Simulation summary

We ran DFT (PBEsol) on molybdenum boron carbide in I-4m2, no. 119 (biaxially strained by -2% in the (001) plane) and found that its strain normal to the (001) plane is 4.532 %.
When copper zinc tin sulphide in I-4, no. 82 (biaxially strained by +3% in the (001) plane) is calculated with r2SCAN meta-GGA, the strain normal to the (001) plane is -3.760 %.
We ran DFT (PBEsol) on lead zirconate titanate 50/50 in P4mm, no. 99 (biaxially strained by +1.6% in the (001) plane) (remark: doubtful) and found that its strain normal to the (001) plane is -2.246 %.
When tetragonal SrHfO3 in I4/mcm (-0.75% biaxial strain in the (001) plane) is calculated with DFT (PBEsol), the strain normal to the (001) plane is 0.374 %.
When WGeSi in I4mm (+0.75% biaxial strain in the (001) plane) is calculated with DFT (PBE), the strain normal to the (001) plane is -0.311 %.
We ran DFT (PBEsol) on HfZrO4 in P-4m2 (-1% biaxial strain in the (001) plane) and found that its strain normal to the (001) plane is 0.451 %.
When MnRuCo2Pt2Ni2 in P4/mmm (-2.4% biaxial strain in the (001) plane) is calculated with DFT (PBE), the strain normal to the (001) plane is 2.937 %.
When InBAs2 in P-4m2 (+1.5% biaxial strain in the (001) plane) is calculated with DFT (PBE), the strain normal to the (001) plane is -1.068 %.
When tetragonal tin(II) oxide (biaxially strained by -1.5% in the (001) plane) is calculated with rev-vdW-DF2, the strain normal to the (001) plane is 1.249 %.
When Ni2PCl in P-4m2, no. 115 (biaxially strained by +3% in the (001) plane) is calculated with DFT (PBE), the strain normal to the (001) plane is -2.026 %.
When ZrNbN2 in P4/mmm, no. 123 (biaxially strained by +0.5% in the (001) plane) is calculated with DFT (PBEsol), the strain normal to the (001) plane is -0.237 %.
When rutile (titanium(IV) oxide) (biaxially strained by -1% in the (001) plane) is calculated with DFT (PBEsol), the strain normal to the (001) plane is 0.681 %.